Calculated properties

crystal, space group, functional, result
Cs2MgFe(CN)6 (cesium magnesium hexacyanoferrate(II)), "Fm-3m, #225", DFT-r2SCAN, electron density of states mass 6.8 m_e; effective density of conduction states at 300 K 4.4e+20 per cm³; distance to the next conduction band 0.00 eV; hole mass 3.3 m_e; hole density of states mass 13 m_e; effective density of valence states at 300 K 1.2e+21 per cm³
H4B2O4 (hypodiboric acid), "P21/c, #14", r²SCAN+rVV10, electron density of states mass 1.5 m_e; effective density of conduction states at 300 K 4.8e+19 per cm³; distance to the next conduction band 0.19 eV; hole mass 5.8 m_e; hole density of states mass 13 m_e; effective density of valence states at 300 K 1.2e+21 per cm³
KDP-type ADA, -, DFT-r2SCAN, electron density of states mass 0.51 m_e; effective density of conduction states at 300 K 9.3e+18 per cm³; distance to the next conduction band 2.53 eV; hole mass 21 m_e; hole density of states mass 26 m_e; effective density of valence states at 300 K 3.3e+21 per cm³
BaSrCdSb2, Cmc21, r²SCAN+rVV10, electron density of states mass 0.42 m_e; effective density of conduction states at 300 K 6.8e+18 per cm³; distance to the next conduction band 0.99 eV; hole mass 0.44 m_e; hole density of states mass 0.63 m_e; effective density of valence states at 300 K 1.2e+19 per cm³
sodium cerium scandium selenide (Na3Ce2ScSe6), "C2/m, #12", r²SCAN+rVV10, electron density of states mass 1.3 m_e; effective density of conduction states at 300 K 3.9e+19 per cm³; distance to the next conduction band of its spin 0.16 eV; hole density of states mass 35 m_e; effective density of valence states at 300 K 5.2e+21 per cm³; distance to the next valence band of its spin 1.52 eV
Ra3Am2O5Te, "Pmmm, #47", DFT-r2SCAN, electron density of states mass 4.7 m_e; effective density of conduction states at 300 K 2.5e+20 per cm³; distance to the next conduction band of its spin 0.08 eV; hole mass 10 m_e; hole density of states mass 14 m_e; effective density of valence states at 300 K 1.4e+21 per cm³
sodium terbium sulfide (NaTbS2), "R-3m, #166", DFT-r2SCAN, electron density of states mass 1.4 m_e; effective density of conduction states at 300 K 4e+19 per cm³; distance to the next conduction band 2.78 eV; hole mass 1.1 m_e; hole density of states mass 2.2 m_e; effective density of valence states at 300 K 8.1e+19 per cm³
francium thallium yttrium iodide (Fr2TlYI6), "Fm-3m, #225", r²SCAN+rVV10, electron density of states mass 2.2 m_e; effective density of conduction states at 300 K 8.4e+19 per cm³; distance to the next conduction band 0.09 eV; hole mass 0.71 m_e; hole density of states mass 1.6 m_e; effective density of valence states at 300 K 5.2e+19 per cm³
K3ScCr2Se6, C2/m, DFT-r2SCAN, electron density of states mass 2.5 m_e; effective density of conduction states at 300 K 9.8e+19 per cm³; distance to the next conduction band of its spin 0.10 eV; distance to the conduction bottom of the other spin 0.51 eV; hole mass 1.3 m_e; hole density of states mass 1.4 m_e
CsRb2KAu4, R-3m, DFT-r2SCAN, electron density of states mass 0.68 m_e; effective density of conduction states at 300 K 1.4e+19 per cm³; distance to the next conduction band 1.90 eV; hole mass 0.20 m_e; hole density of states mass 0.19 m_e; effective density of valence states at 300 K 2.1e+18 per cm³
magnesium scandium chromium sulfide (Mg2ScCr3S8), "R-3m, #166", DFT-r2SCAN, electron density of states mass 3.6 m_e; effective density of conduction states at 300 K 1.7e+20 per cm³; distance to the next conduction band of its spin 0.04 eV; hole mass 2.9 m_e; hole density of states mass 7.6 m_e; effective density of valence states at 300 K 5.3e+20 per cm³
rubidium calcium manganese fluoride (Rb3CaMn2F9), "P-3m1, #164", r²SCAN+U, electron density of states mass 0.50 m_e; effective density of conduction states at 300 K 8.9e+18 per cm³; distance to the next conduction band of its spin 1.20 eV; hole density of states mass 43 m_e; effective density of valence states at 300 K 7.1e+21 per cm³; distance to the next valence band of its spin 0.00 eV
Na3CuSnSe4, P21/c, r²SCAN+rVV10, electron density of states mass 0.25 m_e; effective density of conduction states at 300 K 3.1e+18 per cm³; distance to the next conduction band 0.49 eV; hole mass 2.8 m_e; hole density of states mass 3.3 m_e; effective density of valence states at 300 K 1.5e+20 per cm³
PbSnPoSe, "R3m, #160", r²SCAN+rVV10, electron density of states mass 0.29 m_e; effective density of conduction states at 300 K 3.9e+18 per cm³; distance to the next conduction band 0.96 eV; hole mass 0.11 m_e; hole density of states mass 0.22 m_e; effective density of valence states at 300 K 2.6e+18 per cm³
Ca2SnO4 (calcium orthostannate), "Pbam, #55", DFT-r2SCAN, electron density of states mass 0.39 m_e; effective density of conduction states at 300 K 6.2e+18 per cm³; distance to the next conduction band 1.30 eV; hole mass 3.0 m_e; hole density of states mass 7.2 m_e; effective density of valence states at 300 K 4.9e+20 per cm³
Ba2CuTeO6, "I4/mmm, #139", DFT-r2SCAN, electron density of states mass 5.7 m_e; effective density of conduction states at 300 K 3.4e+20 per cm³; distance to the next conduction band of its spin 1.87 eV; hole mass 1.6 m_e; hole density of states mass 1.7 m_e; effective density of valence states at 300 K 5.5e+19 per cm³
barium silver selenide (BaAg2Se2), "Pnma, #62", r²SCAN+rVV10, electron density of states mass 0.20 m_e; effective density of conduction states at 300 K 2.2e+18 per cm³; distance to the next conduction band 0.93 eV; hole mass 0.57 m_e; hole density of states mass 0.84 m_e; effective density of valence states at 300 K 1.9e+19 per cm³
RbLiSiAs2, C2/m, r²SCAN+rVV10, electron density of states mass 0.29 m_e; effective density of conduction states at 300 K 3.9e+18 per cm³; distance to the next conduction band 0.76 eV; hole mass 0.64 m_e; hole density of states mass 1.7 m_e; effective density of valence states at 300 K 5.5e+19 per cm³
Mg2FeSbO6, "P21/m, #11", r²SCAN+U, electron density of states mass 28 m_e; effective density of conduction states at 300 K 3.6e+21 per cm³; distance to the next conduction band of its spin 0.00 eV; hole mass 6.9 m_e; hole density of states mass 12 m_e; effective density of valence states at 300 K 1e+21 per cm³
strontium cobalt plutonium oxide (SrCoPuO6), "P-31c, #163", r²SCAN+U, electron density of states mass 10 m_e; effective density of conduction states at 300 K 8.1e+20 per cm³; distance to the next conduction band of its spin 0.00 eV; distance to the conduction bottom of the other spin 0.17 eV; hole mass 2.7 m_e; hole density of states mass 3.5 m_e
PdC10N2H8Br2Cl2, "P-1, #2", r²SCAN+rVV10, electron density of states mass 17 m_e; effective density of conduction states at 300 K 1.8e+21 per cm³; distance to the next conduction band 0.21 eV; hole density of states mass 22 m_e; effective density of valence states at 300 K 2.6e+21 per cm³; distance to the next valence band 0.11 eV
intermetallic CsK3ZnBi2, "P63/mmc, #194", r²SCAN+rVV10, electron density of states mass 0.18 m_e; effective density of conduction states at 300 K 1.9e+18 per cm³; distance to the next conduction band 0.87 eV; hole mass 1.6 m_e; hole density of states mass 5.3 m_e; effective density of valence states at 300 K 3.1e+20 per cm³
cesium thallium rhodium chloride (CsTlRhCl6), "P312, #149", r²SCAN+rVV10, electron density of states mass 8.6 m_e; effective density of conduction states at 300 K 6.3e+20 per cm³; distance to the next conduction band of its spin 1.02 eV; hole density of states mass 19 m_e; effective density of valence states at 300 K 2e+21 per cm³; distance to the next valence band of its spin 0.93 eV
C6H2N14O4, P21/c, r²SCAN+rVV10, electron density of states mass 6.9 m_e; effective density of conduction states at 300 K 4.5e+20 per cm³; distance to the next conduction band 0.00 eV; hole mass 4.2 m_e; hole density of states mass 3.4 m_e; effective density of valence states at 300 K 1.6e+20 per cm³
CsSe2IO8, "C2/m, #12", DFT-r2SCAN, electron density of states mass 3.2 m_e; effective density of conduction states at 300 K 1.5e+20 per cm³; distance to the next conduction band 1.27 eV; hole mass 6.8 m_e; hole density of states mass 12 m_e; effective density of valence states at 300 K 1.1e+21 per cm³
ordered CuIn0.5Al0.5Se0.5S1.5, "P1, #1", DFT-r2SCAN, electron density of states mass 0.18 m_e; effective density of conduction states at 300 K 2e+18 per cm³; distance to the next conduction band 1.28 eV; hole mass 1.1 m_e; hole density of states mass 1.8 m_e; effective density of valence states at 300 K 5.9e+19 per cm³
potassium rhodium vanadium sulfide (KRhVS3), "P21/m, #11", DFT-r2SCAN, electron density of states mass 7.3 m_e; effective density of conduction states at 300 K 4.9e+20 per cm³; distance to the next conduction band of its spin 0.00 eV; hole mass 2.4 m_e; hole density of states mass 2.9 m_e; effective density of valence states at 300 K 1.2e+20 per cm³
Pb2I3Br, P63mc, r²SCAN+rVV10, electron density of states mass 0.64 m_e; effective density of conduction states at 300 K 1.3e+19 per cm³; distance to the next conduction band 0.00 eV; hole mass 2.9 m_e; hole density of states mass 2.5 m_e; effective density of valence states at 300 K 9.7e+19 per cm³
GaBr2 (gallium(II) bromide), "R3c, #161", r²SCAN+rVV10, electron density of states mass 6.9 m_e; effective density of conduction states at 300 K 4.6e+20 per cm³; distance to the next conduction band 0.00 eV; hole mass 2.3 m_e; hole density of states mass 1.9 m_e; effective density of valence states at 300 K 6.4e+19 per cm³
thallium manganese gallium fluoride (TlMnGaF6), "P312, #149", r²SCAN+U, electron density of states mass 0.35 m_e; effective density of conduction states at 300 K 5.2e+18 per cm³; distance to the next conduction band of its spin 2.26 eV; distance to the conduction bottom of the other spin 0.25 eV; hole mass 8.8 m_e; hole density of states mass 6.3 m_e
barium mercury fluoride (Ba2HgF6), "Immm, #71", DFT-r2SCAN, electron density of states mass 0.82 m_e; effective density of conduction states at 300 K 1.8e+19 per cm³; distance to the next conduction band 3.82 eV; hole mass 5.4 m_e; hole density of states mass 9.1 m_e; effective density of valence states at 300 K 6.9e+20 per cm³
potassium titanium vanadium bromide (KTiVBr6), "C2/c, #15", r²SCAN+U+rVV10, electron density of states mass 9.5 m_e; effective density of conduction states at 300 K 7.4e+20 per cm³; distance to the next conduction band of its spin 0.00 eV; distance to the conduction bottom of the other spin 0.73 eV; hole mass 22 m_e; hole density of states mass 12 m_e